Compound, Space group, System, Theory, Result, experimental value
Al15Ti8IrO40(101), Pm, -, r2SCAN meta-GGA, E_surf 1.0 J/m², -
GaSi3Se, R3m, -, HSE06+D3, formation enthalpy -0.3 eV/atom, -
Ba4Pt2Se, R-3m, -, r²SCAN+rVV10, cell volume per atom 38 Å3/atom, -
Ba2SnO3, P21/c, -, HSE06 hybrid DFT, calculated bandgap energy 3.1 eV, -
LaY2O4, Cmcm, -, r2SCAN meta-GGA, net magnetic moment μ 0.0 Bohr magnetons per atom, -
Pd3Hg, I4/mmm, -, r2SCAN meta-GGA, formation enthalpy -0.2 eV/atom, -
α-V2O5(001), Pmmn, -, r²SCAN+rVV10, ionization potential 9.0 eV, -
BaPt4Ge12, Im-3, non-spin-polarized, r2SCAN meta-GGA, B0 109 GPa, -
SnTe, Pnma, -, r²SCAN+rVV10, formation enthalpy -0.3 eV/atom, "SnTe (NaCl structure (B1), Fm-3m): formation enthalpy -61.2 kJ/mol (298 K)"
SiC, P63, -, G0W0@r²SCAN, smallest direct bandgap in single-shot GW (G₀W₀) with spin–orbit effects 3.74 eV; calculated minimum direct gap minus fundamental gap from G0W0 with spin-orbit coupling 0.09 eV, -
In2TiO3, Pnma, -, r2SCAN meta-GGA, B0 35 GPa, -
MnB3, R-3m, -, r2SCAN meta-GGA, formation enthalpy 0.0 eV/atom, -
Mo3Co2Si3, Cmcm, -, r2SCAN meta-GGA, net magnetic moment μ 0.2 Bohr magnetons per atom, -
K2MgSbI, P4/nmm, -, r2SCAN meta-GGA, mass density 3.15 g/cc; energy relative to the most stable decomposition products 22 meV atom⁻¹; cohesive energy (E_coh) 2.55 eV/atom, -
Zn23PdO24, C2/m, -, r2SCAN meta-GGA, shear modulus μ 69 GPa; Young's modulus (Y) 183 GPa, -
ordered inverse spinel Mg2MnO4, -, -, r2SCAN meta-GGA, net magnetic moment μ 0.0 Bohr magnetons per atom, -